Computed values

RPBE gives a surface layer of Pd3Au on the (111) face of iridium a d-band center relative to the Fermi level of -2.23 eV, a minimum energy change for swapping with a second-layer atom of 1.09 eV and a residual of OH from the linear scaling relationship (LSR) of 0.11 eV.
VASP (RPBE) predicts that Pt3Pd/Ir(111), 50 °C has a d-band center relative to the Fermi level of -2.36 eV, a minimum energy change for swapping with a second-layer atom of 0.44 eV, a metal–CO stretching frequency for on-top CO of 488 cm^-1, a desorption temperature of 326 K and a CO coverage θ of 0.29 ML.